Formula & Symmetry & Method & Result & lab value \\
\hline
β-GeTe & - & DFT (LDA) & calculated VBM–CBM gap 0.31 eV & GeTe (amorphous): optical gap = 0.52 eV (298 K, photon energy where absorption coefficient is 100 cm-1) \\
ordered PbHf$_{0.5}$Zr$_{0.5}$O$_{3}$ & No. 123 & DFT-PBEsol & formation energy from the elements -2.58 eV/atom & - \\